First-principles data

3C-silicon carbide | DFT-LDA | m_e*: 0.29 m₀; vs measured: electron mass 0.31 m_e (zincblende)
cubic aluminum phosphide | GFN1-xTB (tight binding) | cell volume per atom: 21.5 Å3/atom
hafnium disilicide (Cmcm), at the lattice parameters of TiSi2 | GGA-PBEsol | average nearest-neighbour interatomic distance: 2.480 Å | average of the 10 shortest interatomic distances from the Hf site: 2.642 Å
BAl2P2As (I-4m2) | GGA-PBEsol (remark: doubtful) | average ε_∞: 10.48 | directionally averaged long-wavelength refractive index: 3.238
NbMoN2 (Pmm2), at the lattice parameters of WMoN2 | r²SCAN | density of electronic states g(E) within roughly 0.2 eV on either side of the Fermi level: 0.371 states/eV per atom | avg. Fermi velocity v_F: 4.940 10⁵ m/s
AlBP2 (P3m1), uniaxially strained by -1.5% along [1-100] | GGA-PBE | cell volume per atom: 16.0 Å3/atom
ordered Sn0.5Ge0.5O2 (I-4m2), (100) in-plane biaxial strain of -1.5% | GGA-PBE | computed lowest direct band-gap energy E_dir: 1.925 eV
TlYTe2 (R-3m), at the lattice parameters of TlSbTe2 | GGA-PBEsol | average nearest-neighbour interatomic distance: 3.128 Å | average of the 6 shortest interatomic distances from the Y site: 3.061 Å